Q: What does r2SCAN+rVV10 give for an Al atom (in C2H6Al; bonded to H and 2 C, and to 2 Ni of the surface) of reacted AlMe3 (split into C2H6Al (on Ni and Si) and CH3 (on Si)) on pristine NiSi(010) in the Pnma setting with b as the smallest lattice parameter (coverage = 0.89/nm2) (remark: the thin slab distorts; the surface is metastable, as it has a lower form; other products may be lower)?
A: The length of the Al–H bond is 1.79 Å, the smallest bond length d(Al–C) is 1.95 Å, the maximum bond distance r_max(Al–C) is 2.00 Å, the shortest Al(adsorbate)–Ni(surface) bond length is 2.48 Å, the max. Al-Ni bond length (adsorbate-substrate) is 2.55 Å and the height relative to the topmost heavy atom of the surface before adsorption is 2.1 Å.

Task: estimate the r2SCAN+rVV10 result for an Al atom (bonded to H and 2 C) of gaseous hydridodimethylaluminium (AlHMe2) (in the isolated-molecule limit).
Answer: length of the Al–H bond 1.59 Å and length of the Al–C bond 1.95 Å

Q: What does r2SCAN+rVV10 give for an Al atom (bonded to H and 3 Cl) of intact adsorbed AlCl3 on Si0.5Ge0.5(100)-(2×1), with one H on each dimer atom (coverage 0.82 per nm²) (remark: one random arrangement of the alloy)?
A: The length of the Al–H bond is 1.80 Å, the smallest bond length d(Al–Cl) is 2.09 Å, the maximum bond distance r_max(Al–Cl) is 2.11 Å and the height relative to the topmost heavy atom of the surface before adsorption is 2.7 Å.

Task: estimate the r2SCAN+rVV10 result for a surface Al atom (bonded to H and 3 N; 0.1 Å above the adsorbate-free surface's top heavy atom) beside reacted SiH4 (split into SiH3 (on N) and H (on Al)) on bare AlN(10-10) (coverage 1.08 per nm²) (remark: other products may be lower).
Answer: length of the Al–H bond 1.61 Å, smallest bond length d(Al–N) 1.88 Å and maximum bond distance r_max(Al–N) 1.96 Å